Calculated properties

At the HSE06 level, an added C atom (bonded to 2 O at 1.20 to 1.37 Å and 1 Si at 1.91 Å; 3.9 Å into the amorphous SiO2 from the interface) at interstitial C (charge +2; 3.9 Å into the amorphous SiO2 from the interface) in a stack of SiO₂ on a 4H-SiC(112̄0) substrate (remark: one small model of the interface; includes a wider rearrangement of the stack; not converged with the cell's size) shows a ground-state intrinsic atomic orbital (IAO) charge on the carbon atom of 0.26 e.